Simulation summary

| Formula | Symmetry | Case | Method | Remark | Result | lab value |
|---|---|---|---|---|---|---|
| Pb2TiSnO6 | I4mm, no. 107 | (001)-plane biaxial strain: -1.5% | MACE-MPA-0 (machine-learned potential) | doubtful: it relaxed to a cell whose proportions differ from the given one's by over 8% | volume 15.0 Å³ per atom | - |
| Sn2GeSiO8 | Pm, no. 6 | (001)-plane biaxial strain: +1.5% | DFT (PBEsol) | - | electron effective mass 0.22 electron masses | - |
| nickel tungstate | P2/c, no. 13 | (100)-plane biaxial strain: -1% | PET-OMat-S (machine-learned potential) | - | energy relative to the unstrained cell 1.791 meV/atom; mean in-plane stress, positive in tension -2.562 GPa | - |
| IrCoSi4 | R-3m | - | DFT (PBEsol) | - | volume 13.8 Å³ per atom | - |
| ZrCo3B2 | P6/mmm, no. 191 | - | DFT (PBEsol) | - | density of states within about 0.2 eV of the Fermi level 0.501 states/eV per atom | - |
| copper | - | - | GFN1-xTB (tight binding) | - | shear modulus (Hill average) 19.02 GPa; Young's modulus (Hill average) 52.44 GPa; elastic constant C11 87.64 GPa; elastic constant C12 64.15 GPa; elastic constant C44 26.28 GPa | shear modulus 48.3 GPa (fcc), Young's modulus 117 GPa (hard temper), C11 168 GPa (single crystal, 300 K), C12 122.1 GPa (single crystal, 298 K), C44 75.4 GPa (single crystal, 298 K, adiabatic) |
| Sr2ZrTiO6 | I4/m, no. 87 | (110)-plane biaxial strain: +3% | PET-OMat-S (machine-learned potential) | - | energy relative to the unstrained cell 23.30 meV/atom; mean in-plane stress, positive in tension 8.938 GPa | - |
| Hg2STe | P3m1, no. 156 | 1.5 GPa | PET-OMat-S (machine-learned potential) | - | volume 30.8 Å³ per atom | - |
| NiAs-type beryllium telluride | P63/mmc, no. 194 | - | DFT (PBE) | - | formation energy 0.17 eV per atom | - |
| ZnGa6SiN8 | P-42m, no. 111 | shear strain of +1.2% between the [110] and [001] directions | AM05 | - | electron effective mass 0.19 electron masses | - |
| B1 zirconium nitride | - | (001)-plane biaxial strain: -3% | DFT (PBE) | - | lowest optical phonon at the zone centre (negative if imaginary) 443.7 cm⁻¹ | - |
| BaAg2SnSe4 | I222, no. 23 | - | DFT (PBE) | - | theoretical smallest direct gap 0.420 eV | - |